Computed values

| Formula | Symmetry | Case | Theory | Remark | Result |
|---|---|---|---|---|---|
| TiNbMo2N4 | P-3m1, #164 | fixed HfNbMo2N4 cell | DFT-PBEsol | doubtful: the average over energy may be far from the value at the Fermi level itself, and can even change the other way | DOS within ~0.4 eV of EF 0.555 states/eV per atom |
| K4NiO4 | C2/m, #12 | alternating spin-up and spin-down (001) planes | DFT-PBEsol | - | DOS within ~0.4 eV of EF 0.648 states/eV per atom; largest atomic spin magnetic moment 0.883 μ_B; energy with respect to the ferromagnetically initialized state 9.99 meV per Ni atom |